DFT results

formula & symmetry & theory & result \\
\hline
chalcopyrite SnCdSb2 & - & r²SCAN+rVV10 & states at the Fermi level per eV per atom of its element (Cd 4d) 0.00; states at the Fermi level per eV per atom of its element (Sn 5s) 0.00; states at the Fermi level per eV per atom of its element (Sn 5p) 0.00; states at the Fermi level per eV per atom of its element (Sb 5s) 0.00; states at the Fermi level per eV per atom of its element (Sb 5p) 0.002 \\
GaCr2V2Se8 & Imm2 & r2SCAN meta-GGA & states at the Fermi level per eV per atom of its element (Ga 4s) 0.010; states at the Fermi level per eV per atom of its element (Ga 4p) 0.014; states at the Fermi level per eV per atom of its element (Cr 3d) 0.073; states at the Fermi level per eV per atom of its element (V 3d) 0.47; states at the Fermi level per eV per atom of its element (Se 4p) 0.043 \\
CrCs3Se4 & Aem2 & r²SCAN+rVV10 & states at the Fermi level per eV per atom of its element (Cr 3d) 1.93; states at the Fermi level per eV per atom of its element (Se 4p) 0.67 \\
BiSbAs & C2/m & r²SCAN+rVV10 & states at the Fermi level per eV per atom of its element (Bi 6s) 0.012; states at the Fermi level per eV per atom of its element (Bi 6p) 0.12; states at the Fermi level per eV per atom of its element (Sb 5s) 0.021; states at the Fermi level per eV per atom of its element (Sb 5p) 0.082; states at the Fermi level per eV per atom of its element (As 4s) 0.025; states at the Fermi level per eV per atom of its element (As 4p) 0.066 \\
Hf4LaN6 & Cmcm & r2SCAN meta-GGA & states at the Fermi level per eV per atom of its element (La 5d) 0.12; states at the Fermi level per eV per atom of its element (La 4f) 0.045; states at the Fermi level per eV per atom of its element (Hf 5d) 0.18; states at the Fermi level per eV per atom of its element (N 2p) 0.029 \\
GaPt5Ni2Y2 & P4/mbm & r2SCAN meta-GGA & states at the Fermi level per eV per atom of its element (Y 4d) 0.32; states at the Fermi level per eV per atom of its element (Ni 3d) 0.88; states at the Fermi level per eV per atom of its element (Pt 5d) 0.42; states at the Fermi level per eV per atom of its element (Ga 4s) 0.051; states at the Fermi level per eV per atom of its element (Ga 4p) 0.57 \\
Bi2SnTi8 & C2/m & r2SCAN meta-GGA & states at the Fermi level per eV per atom of its element (Ti 3d) 0.68; states at the Fermi level per eV per atom of its element (Sn 5s) 0.006; states at the Fermi level per eV per atom of its element (Sn 5p) 0.066; states at the Fermi level per eV per atom of its element (Bi 6s) 0.008; states at the Fermi level per eV per atom of its element (Bi 6p) 0.085 \\
Sn4AuTe5 & I4/mmm & r²SCAN+rVV10 & states at the Fermi level per eV per atom of its element (Au 5d) 0.33; states at the Fermi level per eV per atom of its element (Sn 5s) 0.10; states at the Fermi level per eV per atom of its element (Sn 5p) 0.15; states at the Fermi level per eV per atom of its element (Te 5s) 0.017; states at the Fermi level per eV per atom of its element (Te 5p) 0.36 \\